DFT results

| Compound | Space group | System | Theory | Minimum optical phonon frequency ω_min at the Γ point (imaginary modes negative) [cm^-1] |
|---|---|---|---|---|
| cubic aluminum indium sulfide AlIn₃S₄ | Pm3̄m | - | PBEsol | -92.74 |
| HfAuCu4 | F-43m | +1% biaxial strain in the (001) plane | PBEsol | 97.47 |
| zircon-type gadolinium arsenate | - | +1.12% shear, axes [110] and [001] | PBEsol | 81.52 |
| tetragonal Ni₅CuAl₄ intermetallic | P4/mmm | - | PET-OMat-S (machine-learned potential) | 92.50 |
| trigonal Hg₂Cd₂SSe₃ | P3m1 | - | Stillinger-Weber (force field) | 37.37 |
| HfTiV4 | F-43m | - | HSE06 | -219.6 |
| Na4Cu2PSb | Amm2 | - | r2SCAN | 84.18 |
| tetragonal LiO₄Cl | I4̄2m | - | PBEsol | 145.9 |
| cubic VTaNbIr intermetallic | F4̄3m | cell parameters taken from TiTaNbIr | HSE06 | 136.1 |
| tetragonal CdCu₂GeTe₄ | I4̄2m | under an applied pressure of 0.5 GPa | PBEsol | 40.17 |
| TiNb3C2P2 | P3m1 | - | MACE-MPA-0 (machine-learned potential) | 109.0 |
| tetragonal barium cobalt silver carbide Ba₂CoAgC | P4/mmm | under an applied pressure of 1.5 GPa | vdW-DF2 | 40.06 |